Calculated properties

According to r²SCAN+rVV10//rev-vdW-DF2, the reaction Ti(CH3)2Cp2* → Ti(CH2)(CH3)Cp2* + H* on Al-terminated Al3Ti(110) (remark: this method puts whole depositions too far uphill) has a reaction energy (each species adsorbed separately) of -0.24 eV. According to optB88-vdW//r²SCAN+rVV10, the reaction [C6H6N]* + TiCl4 → Cl* + [C6H6N]TiCl3 at a full inhibitor layer of aniline (bound by aniline → C6H6N* + ½ H2; 4.5 per nm²) on bare TiN(100) surface (in-plane cell area 1.78 nm²) (remark: not checked against measurements) has a reaction energy (from the separated reactants to the separated products) of 0.32 eV.